Computed values

wurtzite ZnO (space group P63mc), N on O's site, charge +1, spin 1, about C1 symmetry, nucleus: Zn with 3 O at 1.93 to 1.96 Å and 1 N at 2.01 Å, 2.01 Å from the atom with the most spin, mean of 2 alike / PBEsol on HSE06 geometries (remark: this charge is never the stable one; the sign means little, as η is near 1) / ⁶⁷Zn quadrupolar coupling constant CQ 5.70 MHz
monoclinic IGZO (space group No. 10), Hf_In–Va_Zn pair, Ga and Zn ordered in rows, charge 0, spin 1/2, on the In site with 6 O at a mean 2.19 Å, about C1 symmetry, nucleus: Zn with 4 O at 1.97 to 1.99 Å, 1.99 Å from the atom with the most spin / DD-PBE0 on HSE06 geometries (remark: this charge is never the stable one) / ⁶⁷Zn quadrupolar coupling constant CQ 10.5 MHz / Voronoi spin population of the atom 0.002 electrons